compound	symmetry	system	method	¹⁷O A_iso [MHz]	¹⁷O dipolar hyperfine coupling T (A∥ = a_iso + 2T) [MHz]	¹⁷O CQ [MHz]	net unpaired spin inside the atomic Voronoi polyhedron [electrons]
monoclinic hafnium(IV) oxide	-	silver-on-hafnium substitution (AgHf), charge +2, spin 1/2, about C1 symmetry, nucleus: O with 1 Ag at 2.07 Å and 3 Hf at 2.17 to 2.36 Å, 2.71 Å from the atom with the most spin	PBEsol on HSE06 geometries	-1.90	-4.46	-6.79	0.027
alpha-Al2O3	R-3c	Hg on Al's site, charge 0, spin 1/2, about C1 symmetry, nucleus: O with 3 Al at 1.83 to 1.96 Å and 1 Hg at 2.28 Å, 2.69 Å from the atom with the most spin	PBEsol on HSE06 geometries	-8.17	-13.0	1.66	0.078